r2SCAN+rVV10 predicts that the Ba1 Bi2 S1 Sc2 (101) surface (space group P4/mmm) (terminated by ScS over Bi) has a work function φ of 3.50 eV.
r2SCAN meta-GGA gives the C1 La2 Si2 W2 (20-1) surface (space group C2/m) (terminated by half a layer of C over La) a work function φ of 2.52 eV.
r2SCAN+rVV10 predicts that the As1 Cu1 Ge1 Te1 (01-12) surface (space group R3m) (terminated by CuGe over AsTe) has a work function φ of 5.13 eV.
r2SCAN meta-GGA predicts that the B4 La1 Os4 (110) surface (space group P42/n) (terminated by La over B) has a work function φ of 2.00 eV.
r2SCAN meta-GGA predicts that the Mg1 Pd1 Si1 (001) surface (space group P21/c) (terminated by Pd over Pd) has a work function φ of 4.39 eV.
r2SCAN meta-GGA predicts that the 4H hexagonal perovskite BaRhO3 (10-11) surface (terminated by RhO2 over BaO3) has a work function φ of 4.81 eV.
r2SCAN meta-GGA gives the Fe1 Ge1 Mn2 (111) surface (space group F-43m) (terminated by half a layer of Mn over Ge) a work function φ of 4.06 eV.
r2SCAN meta-GGA gives the Cu2MnAl Heusler alloy (111) surface (space group Fm-3m) (terminated by half a layer of Cu over Al) a work function φ of 4.13 eV.
r2SCAN meta-GGA predicts that the Al2 B1 La1 Ru2 (100) surface (space group P4/mmm) (terminated by LaRuB over RuAl2) has a work function φ of 3.56 eV.
r2SCAN meta-GGA gives the (100) surface of L12 TaCo3 (space group Pm-3m) (ending in TaCo over 2 Co) a work function φ of 4.49 eV.
r2SCAN+rVV10 predicts that the S27 Sb17 (-112) surface (space group P1) (terminated by S (out of 3 S) over 6 S) has a work function φ of 5.28 eV.
r2SCAN+rVV10 predicts that the Bi4 Mg1 Ni2 (023) surface (space group Cmcm) (terminated by Bi over Bi, MgBi, Ni and NiBi) has a work function φ of 3.90 eV.